Q: What does LAK give for Al on W's site in a stack of monoclinic HfO2(010) between W(110) electrodes with 5.6 more O per nm² (in the electrode's outer plane at interface 1, at a site bonded to 1 O + 10 W, 9.4×10¹³ per cm²) (remark: one site in one model; only its sign was checked against measurements)?
A: The shift of the electron barrier (positive if the effective work function rises) is -0.01 eV.

Q: What does ωB97M-V//ωB97X-D3(BJ) give for gaseous BEtCl (name: chloro(ethyl)boron)?
A: The change in the cation's energy on relaxing from the neutral's geometry is -1.34 eV and the change in the anion's energy on relaxing from the neutral's geometry is -0.57 eV.

Q: What does B3LYP-D4/C-PCM with no outer waters give for the neutral complex [CrCl3(H2O)3] in water (six-coordinate octahedral, total spin 3/2)?
A: The O-H bond length of the most positive H is 0.973 Å, the zero-point energy is 205.5 kJ/mol and the coordination number of Cr is 6.

Task: estimate the RPBE ΔSCF on r2SCAN+rVV10 geometries result for a C atom (bonded to H and 2 C, and to Ti of the surface; one of 2 alike) of intact adsorbed thiophene on bare C54-TiSi2(001) (coverage 0.64 per nm²) (remark: its lab check passed, but had no case like this; the thin slab distorts; the surface is metastable, as it has a lower form).
Answer: core-level C 1s binding energy (from the Fermi level, calibrated to one measured line) 284.27 eV

Task: estimate the ωB97M-V/SMD//B3LYP-D4 result for Si–N scission by OH⁻(aq) at Si(OH)2-NH in cyclo-Si(OH)2NH(SiH2NH)2 (Si3N4 cluster model) (extra explicit waters: 3, etchant: 1 M, mechanism: associative) (remark: this method missed its lab check).
Answer: Gibbs energy of the reactant complex relative to the separated reactants (25 °C) 0.0 kJ/mol, Gibbs energy of the first transition state relative to the separated reactants (Si-O forms, 25 °C) 45.3 kJ/mol, Gibbs energy of the intermediate relative to the separated reactants (adduct, 25 °C) 28.0 kJ/mol, Gibbs energy of the second transition state relative to the separated reactants (Si-N breaks and 2 H transfers, 25 °C) 53.6 kJ/mol and Gibbs energy of the product complex relative to the separated reactants (25 °C) -47.4 kJ/mol

Q: What does ωB97X-D3(BJ) give for the transition state of the gas-phase reaction Si(CH3)3(NHSi(CH3)3) + SiH(OSiH3)3 → Si(CH3)3(Si(OSiH3)3) + Si(CH3)3(NH2) (singlet path; second reactant: a molecular model of a hydride; surface modeled: silica)?
A: The H-N distance (forming bond) is 1.04 Å and the H-N Mayer bond order (forming bond) is 0.81.

Q: What does r2SCAN give for Zn(i) in alpha-aluminum fluoride (R-3c, No. 167)?
A: The distance from the Zn atom to its nearest neighbour, F (charge +2) is 1.98 Å and the distance from the Zn atom to its nearest neighbour, F (charge 0) is 2.34 Å.

Q: What does CCSD(T)//ωB97X-D3(BJ) give for the gas-phase dissociation MoO(OMe) → MoO + OCH3 (remark: not checked against measurements; some of this molecule's thresholds have a large triples correction)?
A: The bond dissociation energy at 0 K is 4.62 eV.

Q: What does r2SCAN-D4/SMD//B3LYP-D4 give for the aqueous cleavage of the Si-O bond of SiF3-OSiH3 (a cluster model of SiO2) by water (helped by HF) (3 further explicit waters, etchant at 1 mol/L, associative path) (remark: this method missed its lab check)?
A: The Gibbs energy of the reactant complex relative to the separated reactants (25 °C) is 23.6 kJ/mol, the Gibbs energy of the first transition state relative to the separated reactants (Si-O forms, 25 °C) is 35.7 kJ/mol, the Gibbs energy of the first intermediate relative to the separated reactants (adduct, 25 °C) is 8.6 kJ/mol, the Gibbs energy of the second transition state relative to the separated reactants (2 H transfers, 25 °C) is 15.6 kJ/mol, the Gibbs energy of the second intermediate relative to the separated reactants (adduct, 25 °C) is 8.8 kJ/mol and the Gibbs energy of the third intermediate relative to the separated reactants (adduct, 25 °C) is 29.3 kJ/mol.

Task: estimate the transition-state theory on HSE06-D3(BJ)//r2SCAN+rVV10 with a CCSD(T) cluster correction result for the etch step (*O)2SiCl2 + HCl(g) → (*O)SiCl3 + *OH (HCl breaking the Si-O back bond; once the site has reacted with 1 HCl) on amorphous SiO2 surface with a coverage of 4.1 OH/nm² (reacting Si: initial d(Si-O) = 1.60, 1.61 Å, d(Si-Cl) = 2.03, 2.04 Å, 1.61 Å bond broken, 1.45 nm² supercell) (remark: r2SCAN+rVV10 missed its lab check on barriers; one patch of a glass that a learned potential made; one site of one small amorphous model; the surface is metastable, as it has a lower form).
Answer: log10 of the rate of crossing the barrier in s⁻¹ (from the gas at 1 Torr, per free site, 25 °C) -19.8, log10 of the rate of crossing the barrier in s⁻¹ (from the gas at 1 Torr, per free site, 250 °C) -10.4, log10 of the rate of crossing the barrier in s⁻¹ (from the gas at 1 Torr, per free site, 600 °C) -5.3, log10 of the rate constant of crossing the barrier in s⁻¹ (from the adsorbed state, 25 °C) -16.5, log10 of the rate constant of crossing the barrier in s⁻¹ (from the adsorbed state, 250 °C) -4.4 and log10 of the rate constant of crossing the barrier in s⁻¹ (from the adsorbed state, 600 °C) 2.0

Task: estimate the r2SCAN+rVV10 result for polar orthorhombic (Pca21) Hf0.5Zr0.5O2 with Ca on 3.12% of the cation sites and compensating vacancies on 1.56% of the O sites (epitaxially strained to the (001) plane of the polar phase at +1% biaxial strain, in its own lowest-energy orientation, single Zr16Hf15CaO63 SQS) (remark: not checked against measurements).
Answer: energy relative to the polar Pca21 film -5.7 meV per formula unit

Task: estimate the r2SCAN+rVV10 result for the etch step (*Ge)2(*GeCl)GeCl + Cl2(g) → (*Ge)2GeCl2 + *GeCl2 (Cl2 breaking the Ge-Ge dimer bond) on Ge(100)-(2×1), with one Cl on each dimer atom (1.28 nm² cell) (remark: its electronic state is in doubt).
Answer: Ge-Cl distance at the transition state (a bond that the reaction forms, shorter of two) 3.06 Å, Ge-Cl distance at the transition state (a bond that the reaction forms, longer of two) 3.08 Å, Cl-Cl distance at the transition state (a bond that the reaction breaks) 2.44 Å, Ge-Ge distance at the transition state (a bond that the reaction breaks) 2.59 Å and lower bound on the transition state's imaginary frequency 219 cm-1

Q: What does PBE0-D3(BJ)/SMD//B3LYP-D4 with no outer waters give for [Ca(H2O)9]²⁺ + C6H4O2²⁻ = [Ca(C6H4O2)(H2O)6] + 3 H2O (aqueous) (ligand, in any protonation state: catecholate) (remark: the same calculation in ωB97M-V/SMD missed its lab check; the method's mean absolute error on like measurements is 8.8 log units)?
A: The log10 of the binding constant at 25 °C is 18.9.

Task: estimate the r2SCAN+rVV10//rev-vdW-DF2 result for cyclo[C(O)CCHCHCHCHCHCH]* on Cu(111) (remark: the same calculation in rev-vdW-DF2 missed its lab check).
Answer: formation energy (against H2O(g), CH4(g) and H2(g)) 11.49 eV

Task: estimate the transition-state theory with Eckart tunneling on ωB97M-V//ωB97X-D3(BJ) result for the bimolecular oxidative-addition reaction between Pt(CH3)2(g) and CH3CH2I(g) producing Pt(C2H5)(CH3)2I(g) (remark: this method missed its lab check on rates; overstated, as the saddle lies below the reactants; may be far slower at low pressure; backside and radical paths weren't searched).
Answer: log10 of the reaction probability per collision (100 °C, high-pressure limit) -4.3, log10 of the reaction probability per collision (200 °C, high-pressure limit) -4.6, log10 of the reaction probability per collision (300 °C, high-pressure limit) -4.8 and log10 of the reaction probability per collision (400 °C, high-pressure limit) -4.9

Task: estimate the CCSD(T)//PBE0-D3(BJ) result for the gas-phase reaction Al(C2H5)2Cp → Al(C2H5)Cp + C2H5 (remark: not checked against measurements).
Answer: reaction enthalpy at 298 K 300.3 kJ/mol

Task: estimate the DD-PBE0 result for interstitial hydrogen in amorphous InGaZnO4 (site-averaged) (remark: a learned potential made the glass; not checked against measurements; some of its traps are shallow in r2SCAN, and may ionise in a larger cell).
Answer: transition level below conduction band (+1/-1) -0.31 eV and transition level below conduction band (+1/-1, after any downhill hop at each charge) -0.32 eV

Q: What does harmonic transition-state theory on r2SCAN+rVV10//rev-vdW-DF2 give for the reaction BHBr2* → BBr2* + H* on Mo(321) (remark: the same calculation in rev-vdW-DF2 missed its lab check on barriers)?
A: The log10 of the forward rate constant in s⁻¹ (200 °C) is 8.4, the log10 of the forward rate constant in s⁻¹ (300 °C) is 9.3, the log10 of the forward rate constant in s⁻¹ (400 °C) is 9.9, the log10 of the backward rate constant in s⁻¹ (300 °C, per site at unit coverages) is 9.3 and the log10 of the reaction probability per collision from the gas (300 °C) is 0.0.

Task: estimate the ωB97M-V//ωB97X-D3(BJ) result for the gas-phase dissociation TaF2Cl2⁻ → TaFCl2⁻ + F (remark: not checked against measurements).
Answer: dissociation energy at 0 K 6.66 eV

Q: What does LAK on r2SCAN geometries give for an In atom (bonded to 5 O; 2.76 Å from the defect) at interstitial H (charge +1; as a hydroxyl; nearest metals In at 2.3 Å, In at 2.6 Å, Zn at 2.6 Å, In at 2.6 Å and In at 2.8 Å) in non-crystalline In–Ga–Zn oxide with [In]:[Ga]:[Zn] = 4:1:1 (remark: such values missed their lab check, which had only other elements; a learned potential made the glass)?
A: The quadrupole coupling C_Q of ¹¹⁵In is -159 MHz.

Q: What does LAK on r2SCAN geometries give for a Zn atom (bonded to 4 O at 1.92 to 2.05 Å) in amorphous oxide of In and Zn in the atomic ratio 1:3 (defect-free quenched configuration #1) (remark: such values missed their lab check; a learned potential made the glass)?
A: The quadrupole coupling C_Q of ⁶⁷Zn is 17.5 MHz.

Task: estimate the ωB97X-D3(BJ) result for the gas-phase reaction MoOCl4 + Si(OOH)(OSiH3)3 → Mo(OOSi(OSiH3)3)(OH)Cl4 (second reactant: a molecular model of a hydroperoxide; surface modeled: silica).
Answer: H-O distance (broken bond, in the product) 2.21 Å, H-O Mayer bond order (broken bond, in the product) 0.00, Mo-O distance (new bond in the product) 1.95 Å, Mo-O Mayer bond order (new bond in the product) 0.83, H-O distance (new bond in the product) 0.99 Å and H-O Mayer bond order (new bond in the product) 0.87

Task: estimate the transition-state theory on rev-vdW-DF2//r2SCAN+rVV10 (no better than guessing on published processes) result for the initial uptake of (cyclopentadienyl)tris(dimethylamido)hafnium with no inhibitor on bare TiN(100) versus amorphous SiO2 with 4.1 OH per nm² (precursor at 10 Pa) (remark: this method missed its lab check on sticking probabilities; first steps on ideal surfaces, not a film's selectivity; one patch of a glass that a learned potential made; the limits are for a further step that takes 1 s or no time; the slab has a lower form; this approach missed its lab check on selectivity; uptake on TiN(100) may be too high).
Answer: lower limit of log10 of the uptake rate on TiN(100) over that on SiO2 (250 °C) -6.7, lower limit of log10 of the uptake rate on TiN(100) over that on SiO2 (350 °C) -9.4, upper limit of log10 of the uptake rate on TiN(100) over that on SiO2 (250 °C) -4.1 and upper limit of log10 of the uptake rate on TiN(100) over that on SiO2 (350 °C) -5.1

Q: What does B3LYP-D4/C-PCM give for the intermediate in the aqueous cleavage of the Si-Si bond of Si(OH)3-SiH3 (a cluster model of silicon) by H3PO4 (3 further explicit waters, etchant at 1 mol/L, associative path; at this point: adduct)?
A: The Si-Si distance (bond to the leaving group) is 2.347 Å.